{"compound": "Mn₂ZnAl", "space_group": "P4/mmm", "system": "(110) face, 7.7 Å slab", "method": "DFT (PBEsol)", "net magnetic moment [μB per atom]": 1.33}
{"compound": "Nb₂CS₂", "system": "P incorporated on the S sublattice (PS) in a sheet, x_P = 25%", "method": "DFT-LDA", "remark": "doubtful", "work function [eV]": 5.98}